Simulation summary

Rb3TaTe4 (I-43m), +1.2% biaxial strain in the (001) plane
functional: DD-PBE0
calculated band gap: 2.56 eV

PPbF7 (P-1)
functional: rVV10
m_e*: 1.14 m0

MoNi3Cu4 (P-4m2)
functional: PBEsol
compression modulus: 203 GPa

ordered ZnS0.75Te0.25 (R3m), at 4 GPa
functional: r²SCAN
average volume per atom: 20.6 Å³ per atom

ordered CdSe0.125S0.375Te0.5 (Pm), at 3 GPa
functional: r²SCAN
calculated direct gap E_g,dir: 0.487 eV

Sc3C (R-3c)
functional: r2SCAN+rVV10
density of states N(E) averaged over approximately E_F ± 0.2 eV: 1.310 states/eV per atom

MgTiN2 (R-3m)
functional: PBEsol
compression modulus: 213 GPa

AgMn2GaTe4 (I-42m)
functional: HSE06
remark: not the ground state
maximum spin magnetic moment on a single atom: 4.467 μ_B

C4H4GaI3N2 (P-1)
functional: r2SCAN+D3(BJ)
calculated band gap: 2.51 eV

Li2HgSiSSe3 (Cm)
functional: r²SCAN
remark: doubtful
hole effective mass (harmonic mean over directions): 1.098 m0

C2Cl2FNS (P212121), +2.4% biaxial strain in the (001) plane
functional: HSEsol
m_e*: 2.95 m0

Cs2MnF6 (P-3m1), -1% biaxial strain in the (0001) plane
functional: PBEsol
average volume per atom: 17.5 Å³ per atom